DFT results

Crystal & Symmetry & Method & Result \\
\hline
Rb$_2$KTlBr$_4$ & P2/m & r2SCAN + SOC & valence-band spin splitting 0.00 meV; spin-splitting coefficient α$_{VB}$ 0.00 eV Å; spin-orbit-induced spin splitting in the conduction band 0.00 meV; k-linear conduction-band spin-splitting coefficient 0.00 eV Å \\
C$_{15}$H$_{10}$Cl$_3$HgN$_3$O & P$\bar{1}$ & r2SCAN+rVV10 & nearest-neighbour bond length d(Hg–Cl) 2.33 Å \\
Sc2Pt2Ga3Si & Cm & r²SCAN & bulk modulus 138 GPa \\
SrCa$_2$F$_7$ & C2/m & r2SCAN shifted to the HSE06 gap & calculated absorption onset energy minus bandgap 0.00 eV; lowest photon energy with direct absorption coefficient α$_{dir}$ ≥ 10 μm⁻¹ 2.85 eV; direct absorption coefficient at 589 nm 0.00 per μm; ideal solar cell efficiency η (thickness L = 0.5 μm, direct absorption) 6.3 % \\
BaAg$_8$In$_4$ & I4/mmm & r²SCAN & V$_{zz}$(Ba) 1.78 ×10²¹ V/m²; η of the EFG at Ba 0.00; absolute value of eQV_zz/h at the barium nucleus 10.2 MHz; maximum barium nuclear quadrupole resonance (NQR) frequency 5.09 MHz; V$_{zz}$(In) -4.90 ×10²¹ V/m²; η of the EFG at In 0.04 \\
CsKReS4 & P21/m & r2SCAN+rVV10 & number of electrons in occupied 5p states per Cs atom 6.0; occupied Cs 5p band center relative to the Fermi level -8.88 eV; number of electrons in occupied 3p states per K atom 6.0; occupied K 3p band center relative to the Fermi level -14.25 eV; number of electrons in occupied 5d states per Re atom 5.1; occupied Re 5d band center relative to the Fermi level -4.84 eV \\
dysprosium chromate & I4$_1$22 & r2SCAN+U shifted to the HSE06 gap & static index of refraction (electronic only) 2.16; clamped-ion dielectric permittivity ε(∞) 4.65; n at 589 nm 2.50; double refraction at long wavelengths 0.178; optical anisotropy Δn (589 nm) 0.161; lowest photon energy with direct absorption coefficient α$_{dir}$ ≥ 1 μm⁻¹ 2.32 eV \\
C$_{22}$H$_{20}$CuN$_4$O$_6$ & P$\bar{1}$ & r2SCAN+rVV10 & local magnetic moment on Cu 0.63 Bohr magnetons \\
MgPdTe & C2 & r²SCAN & volume per atom 21 Å3/atom \\
Yb2C3 & I-43d & r²SCAN & unscreened Drude plasma frequency ħω_p 1.48 eV; position of the lowest plasmon resonance 3.14 eV; width of the transparent region above the plasmon frequency 0.16 eV; −ε$_1$/ε$_2$ at 633 nm 0.30; opaque-surface solar absorptance α$_{sol}$ 48 %; visible light transmission (VLT) through a 10 nm film 42 % \\
Co$_2$AuSn$_4$ & R$\bar{3}$m & r²SCAN & V$_{zz}$(Co) -1.18 ×10²¹ V/m²; η of the EFG at Co 0.00; absolute value of eQV_zz/h at the cobalt nucleus 12.0 MHz; maximum cobalt nuclear quadrupole resonance (NQR) frequency 2.56 MHz \\
Li$_{15}$Ta$_{16}$O$_{48}$ & R3 & r²SCAN & PDOS(E$_F$) of tantalum 5d orbitals per eV per atom of Ta 0.012; PDOS(E$_F$) of oxygen 2p orbitals per eV per atom of O 0.28 \\